Computed values

HSE06 run on ScCu5 (P6/mmm) finished: DOS within ~0.4 eV of EF = 0.420 states/eV per atom, Hill-averaged shear modulus GH = 45.81 GPa, polycrystalline Young's modulus (Hill) = 120.7 GPa, C11 = 175.3 GPa, C12 = 76.59 GPa, C13 = 71.95 GPa
PBEsol run on orthorhombic lanthanum gallate (Pnma), substitutional Pr impurity at the La site, 1-in-8 replacement finished: unit-cell edge length a = 5.497 Å, unit cell dimension b = 7.764 Å, unit-cell edge length c = 5.489 Å, average nearest-neighbor distance at the 8-coordinate dopant site = 2.547 Å, relative variation of the volume per atom = -0.245 %
r2SCAN run on NbW (Amm2) finished: unit-cell edge length a = 4.550 Å, unit cell dimension b = 6.458 Å, unit-cell edge length c = 9.124 Å, density ρ = 13.71 g/cm^3, mean NN distance = 2.778 Å, shortest nearest-neighbor distance = 2.775 Å
SG4 run on α-zirconium monosilicide (Pnma) (remark: doubtful: it includes the strain energy of another functional's geometry) finished: E_f = -1.09 eV/atom; vs measured: formation enthalpy -35.3 kcal/mol (B27, 298 K)
PBEsol run on YScAgCu, (110) film, thickness ≈ 10 Å, Lu substituted for the outermost Y finished: mean NN distance = 2.733 Å, thickness t measured between outermost atomic centres = 7.620 Å, shortest interatomic distance between a substituted site and the remainder of the film = 2.718 Å
EAM (force field) run on PdFe2Cu2Ni2 (P-1) finished: mean atomic volume = 12.1 Å³ per atom
AM05 run on Mg2RhAu (P4/mmm), neutral Rh vacancy, 32-atom cell finished: DOS within ~0.4 eV of EF = 0.317 states/eV per atom
HSE12 run on GdCuGa3 (I4mm), (100) surface, 6.1 Å film finished: DOS within ~0.2 eV of EF = 0.353 states/eV per atom, spin polarization around the Fermi energy = 18.30 %, maximum spin magnetic moment on a single atom = 7.186 μ_B
EAM (force field) run on Ti2TaCo3 (0 0 1) surface (Imma), film thickness 5.9 Å finished: γ_surf = 2.11 J/m²
r2SCAN run on MnNi5 (10-10) surface (P-62m), film thickness 7.4 Å finished: electron work function = 4.12 eV
r2SCAN+D3(BJ) run on In3Ga5Se4S4 (P3m1), I substituting for Se (site 4 of 4), 1 in 12 finished: unit-cell edge length a = 3.785 Å, unit-cell edge length c = 32.37 Å, average nearest-neighbor distance at the 3-coordinate dopant site = 2.782 Å, relative variation of the volume per atom = 1.366 %
r2SCAN run on VPd5Au2 (I4/mmm) (remark: doubtful: a missing or small moment may come from starting with too little spin, or none) finished: DOS within ~0.4 eV of EF = 0.789 states/eV per atom
HSE06 run on GdIr2Si2 (1 0 0) surface (I4/mmm), film thickness 8.1 Å (remark: not the ground state) finished: electron work function = 4.33 eV
OFR2 run on L12 VRh3 finished: DOS within ~0.4 eV of EF = 0.733 states/eV per atom
PBEsol run on Ta5WMo4 (1 1 0) surface (P4/mmm), film thickness 6.8 Å finished: γ_surf = 3.13 J/m²
PBEsol run on VMn2Zn (P4/mmm) (remark: doubtful) finished: E_f = -0.08 eV/atom